## Hf<sub>3</sub>Ta<sub>5</sub>N<sub>8</sub> [Amm2]
MACE-MPA-0 (machine-learned potential) results
formation energy: -1.34 eV per atom

## AgIn<sub>3</sub>N<sub>2</sub>Se<sub>2</sub> [P-4m2]
SG4 results
formation energy: -0.05 eV per atom

## Sb2GeTe4 [I-4m2]
PET-MAD-S 1.6 (machine-learned potential) results
formation energy: 0.01 eV per atom
experiment: Sb2GeTe4 (phase not stated): formation enthalpy = -92 kJ/mol, or -0.136 eV/atom

## CuZrN<sub>2</sub> [P3m1]
r2SCAN meta-GGA results
formation energy: -0.69 eV per atom

## Mo2Sn3Se10 [C2/m]
rev-vdW-DF2 results
formation energy: -0.32 eV per atom

## C3H6Te [P21/c]
r2SCAN+D4 results
formation energy: 0.03 eV per atom

## TiMnRhGe [F-43m]
RPA@r2SCAN results
formation energy: -0.61 eV per atom

## Y6WSe12 [R-3]
r2SCAN meta-GGA results
formation energy: -1.68 eV per atom

## C6H3I2NSe3 [P-1]
r2SCAN+D3(BJ) results
formation energy: 0.21 eV per atom

## Pd<sub>6</sub>NiBi [P4/mmm]
HSE06 hybrid DFT results
remark: doubtful
formation energy: -0.30 eV per atom

## ScZrP2 [P4/mmm]
PET-OMAD-S (machine-learned potential) results
formation energy: -1.53 eV per atom

## MoW<sub>2</sub>Se<sub>3</sub>Te<sub>3</sub> [P3m1]
SevenNet-l3i5 (machine-learned potential) results
remark: doubtful: it includes the strain energy of another functional's geometry
formation energy: -0.26 eV per atom

## SbPSe [P4/nmm]
PET-OMat-S (machine-learned potential) results
formation energy: 0.12 eV per atom

## lithium orthoniobate (Li<sub>3</sub>NbO<sub>4</sub>) [I-42m]
r2SCAN meta-GGA results
formation energy: -2.58 eV per atom

## Co2Pd3Ni4 [C2/m]
PET-OMat-S (machine-learned potential) results
formation energy: 0.03 eV per atom

## TiNiSi-type MnCoGe
DFT (PBEsol) results
formation energy: -0.22 eV per atom